Calculated properties

formula	symmetry	system	theory	remark	result
one incorporated water molecule, molecular or as an OH pair, in amorphous In-Zn-O with atomic ratio In:Zn = 2:1	-	-	HSE06 (relaxed in HSE06)	a learned potential made the glass; not checked against measurements, and a related check on crystals missed	standard deviation over sites beside voids of the energy of two hydroxyls relative to the undissociated molecule 0.40 eV
bare (110)-oriented Mo	-	band of the Pt-C stretch of CH3 bonded to Pt (mixed with the Pt-C stretch of CH3 bonded to two Mo and Pt; one mode per cell) at the reacting site after the step Pt(MeCp)Me3 → Pt(MeCp)Me2* + Me*, slab model with a cell area of 1.1 nm²	PBEsol	other bonds also changed, which the equation doesn't show; the product may have lower forms	mean length of the bonds involved in the stretch 2.100 Å
adsorbate-free W (110) facet	-	Al atom (in CH3Al; bonded to C, and to 4 W of the surface) of the adsorbed product of the step AlMe2* → AlMe* + Me* (earlier: AlMe3 monomer dissociates at its bond to Me), adsorption density 0.88 nm⁻²	RPBE ΔSCF on r2SCAN+rVV10 geometries	its lab check passed, but had no case like this; its calibration, in a metal, may not carry over; the product may have lower forms	Al 2p3/2 binding energy (referenced to the Fermi level, calibrated to one measured line) 71.91 eV
γ-InSe (R3m) with As on 2% of the Se sites (3.4×10²⁰ cm⁻³)	-	bulk layered crystal, periodic array of neutral dopants, site beside 3 In (in its layer's lower half, along z), at the undoped r2SCAN+rVV10 lattice, site symmetry 3m, no spin-orbit coupling	TASK on r2SCAN+rVV10 geometries	the same calculation in HSE06 missed its lab check; another form is close in energy, and other methods may prefer it	calculated Δ(EC − EV) on doping for the host-like band edges -0.070 eV
zinc-blende Si0.5Ge0.5	-	Fe on the Si site (Fe_Si), an ordered alloy, charge 0, spin 2, about C3v symmetry, nucleus: Fe with 4 Ge at 2.42 to 2.47 Å, part of the defect and with the most spin	PBEsol on HSE06 geometries	not a gapped ground state in this method	N↑ − N↓ in the atom's Voronoi cell 3.257 electrons
SiO2(101) (α-cristobalite, 4.9 single silanols/nm²)	-	reaction O-SiHCl(OH)* + H2O → O-SiH(OH)2* + HCl (co-reactant's ligand exchange; following O-H* + SiHCl3 → O-SiHCl2* + HCl and then O-SiHCl2* + H2O → O-SiHCl(OH)* + HCl; the grafted Si is bonded to one O of the surface), computational cell spanning 1.63 nm^2	r2SCAN+rVV10	this method missed its lab check on barriers; a higher saddle may lie on the way	Ea (from the adsorbed state) 1.02 eV; ΔETS (vs. separated reactants) 0.24 eV; reverse activation barrier Ea,r with respect to the adsorbed products 0.69 eV
wurtzite ZnO	-	Al–vacancy defect pair (Al_Zn–Vac_Zn), charge -1, C1 symmetry, local vibrational mode: the 3rd highest of 7 found about its light atoms	r2SCAN	the defect has a further local mode, which wasn't calculated	fraction of the mode's kinetic energy localized on the defect's Al atom 0.34; proportion of the vibrational mode's kinetic energy carried by an O neighbour 1.80 Å away from the Al of the defect (greater share of 2 such neighbours) 0.28; proportion of the vibrational mode's kinetic energy carried by an O neighbour 1.80 Å away from the Al of the defect (lesser share of 2 such neighbours) 0.25; vibration angle of the defect's Al atom with respect to the c-axis 40 degrees
sphalerite-type CdTe	-	vacancy–H defect pair (Vac_Cd–H_i), charge state +1	r2SCAN	-	avg. Bader charge (3 Te sites, 5.1 Å from defect center) -0.58 e; avg. Bader charge (2 Cd sites, 5.1 Å from defect center) 0.58 e; avg. Bader charge (3 Cd sites, 5.2 Å from defect center) 0.58 e
cubic Y2O3	-	F–F defect pair (F_O–F_O), charge +1, spin 1/2, about C1 symmetry, nucleus: Y with 6 O at 2.28 to 2.33 Å, 3.89 Å from the atom with the most spin	r2SCAN on HSE06 geometries	hardly checked against measurements for such a metal; this charge is never the stable one; the orbital term is left out, and may be large; the isotropic part lacks core polarization	⁸⁹Y Fermi contact coupling a_iso -17.6 MHz; anisotropic ⁸⁹Y hyperfine parameter b (A∥ = a + 2b) -1.10 MHz
cubic ordered Mg0.125Zn0.875Se	F-43m, No. 216	Sb on the Zn site (Sb_Zn), ordered alloy, 4-fold Se-coordinated 4b site, mean host bond length 2.47 Å, pure-element chemical potentials	rev-vdW-DF2 with HSE06 band edges	not checked against measurements	defect formation energy at mid-gap 2.35 eV; lowest-formation-energy charge state at midgap 1 e
added Ru atom in a-La2O3	-	charge state +4, EF at midgap, averaged over the lowest-energy site of each cell	DD-PBE0 on r2SCAN geometries	not checked against measurements; a learned potential made the glass; the glass settled further in some cells	incorporation energy relative to an isolated Ru atom -4.26 eV
Ru	P63/mmc, No. 194	ordered substitutional alloy with Cd occupying 1/16 of the Ru sites, P-6m2 Ru15Cd cell, zero net charge, [0001] tensile loading, transverse and shear stresses relaxed	r2SCAN	run without spin, though a magnetic state lies lower at the highest stress	volume change at 1% tensile strain 0.5 %; volume change at 2.5% tensile strain 1.3 %; volume change at 5% tensile strain 2.8 %; volume change at 7.5% tensile strain 4.2 %; volume change at 10% tensile strain 5.7 %; volume change at 12.5% tensile strain 7.1 %